{"compound": "clean m-HfO2(-111)", "system": "one impact of a neutral 25 eV H atom, incident along the normal, on a line that passes 0.80 Å from O 1.2 Å below the top and 1.59 Å from Hf 1.2 Å below the top, slab at 0 K", "method": "r2SCAN molecular dynamics", "remark": "not checked against measurements; the slab is thin for this impact; one trajectory, not a mean", "exit angle of the transmitted H (from the normal) [degrees]": 48, "scattering angle of the transmitted H (from its incident direction) [degrees]": 48}
{"compound": "single-layer MoS2", "system": "one impact of a neutral 25 eV H atom, incident along the normal, on a line that passes 1.44 Å from S at the top and 1.89 Å from S at the top, slab at 0 K", "method": "r2SCAN molecular dynamics", "remark": "not checked against measurements; one trajectory, not a mean", "exit angle of the transmitted H (from the normal) [degrees]": 7, "scattering angle of the transmitted H (from its incident direction) [degrees]": 7}